Calculated properties

## orthorhombic Al$_{2}$FeGe [Cmc2$_{1}$]
r2SCAN results
E$_{f}$: -0.08 eV/atom

## monoclinic Zn$_{2}$HgO$_{3}$ [Pc]
r2SCAN+rVV10 results
E$_{f}$: -1.24 eV/atom

## trigonal Pd$_{2}$NiO$_{5}$ [P$\bar{3}$]
r2SCAN+U+rVV10 results
E$_{f}$: -0.70 eV/atom

## Bi2Cu2O5 [C2/c]
r2SCAN+rVV10 results
E$_{f}$: -1.08 eV/atom